First-principles data

IrCo5 (P-62m), (10-10) surface, 11.3 Å film; DFT-r2SCAN; density of states within about 0.2 eV of the Fermi level 0.796 states/eV per atom; spin polarisation near the Fermi level -63.73 %; largest spin moment on one atom 2.158 μB
Ta<sub>8</sub>Cr (I4/mmm), (110) face, 13.8 Å thick layer; r2SCAN+rVV10; density of states within about 0.2 eV of the Fermi level 1.232 states/eV per atom